Crystal, Space group, Case, Theory, E_strain [meV per atom], Mean in-plane stress (negative in compression) [GPa]
Ag₆SeO₆, R3̄, under biaxial strain of +2% in the (112̄0) plane, DFT-r2SCAN, 2.047, 1.288